compound & case & theory & remark & initial-state chemical shift of the O 1s binding energy from its mean in the defect-free film [eV] & initial-state ΔBE(O 1s) vs. the same atom without the defect [eV] \\
\hline
amorphous Ga-Zn mixed oxide with a molar Ga-to-Zn ratio of 1:5 & O atom (bonded to 1 Ga and 3 Zn; 3.32 Å from the defect) at an O vacancy (charge +2; the missing O was bonded to 1 Ga and 2 Zn; nearest metals Zn at 2.0 Å, Zn at 2.7 Å, Ga at 2.7 Å, Zn at 2.8 Å and Zn at 3.0 Å) & r²SCAN & not checked against measurements; a learned potential made the glass; includes a lasting rearrangement of the glass; without the cell's charged background, about 0.2 eV higher per unit of positive charge; with the core hole its sign may differ & 0.32 & 0.44 \\